First-principles data

According to r2SCAN, Fr2MoAgCl6 (space group Fm-3m) has a heat of formation of -1.57 eV/atom.
At the HSE06 level, RuPt2AuAl2 (space group P-4m2) shows a heat of formation of -0.27 eV/atom.
According to optB88-vdW, PbHg4S4Se (space group R3m) has a heat of formation of -0.20 eV/atom.
According to LDA, Cs2SrMnI2Br4 (space group #139) (remark: doubtful: it includes the strain energy of another functional's geometry) has a heat of formation of -1.65 eV/atom.
According to LDA, ZrNi4Au (space group #216) has a heat of formation of -0.50 eV/atom.
At the SevenNet-0 (machine-learned potential) level, BaCuGe3 (space group #107) shows a heat of formation of -0.38 eV/atom.
According to WC, Rb2PdCd2Cl8 (space group #12) has a heat of formation of -1.34 eV/atom.
At the rev-vdW-DF2 level, Sc4HfTiIr6 (space group #12) (remark: doubtful: it includes the strain energy of another functional's geometry) shows a heat of formation of -0.99 eV/atom.